Formula; Symmetry; Case; Functional; Result
TiSrLi2O4; I-42m, No. 121; fixed Li2BaTiO4 cell; LDA+U; calculated minimum vertical band gap 4.803 eV
In2Ga2S3Se; Cm; -; HISS; calculated minimum vertical band gap 2.237 eV
CaBi; P63/mmc; -1.6% biaxial strain in the (0001) plane; LDA; volume per atom 31.5 Å^3/atom
L12-ordered Pd3Co; -; -; HSEsol; lowest Γ-point phonon frequency excluding acoustic modes (imaginary reported as negative) 132.1 1/cm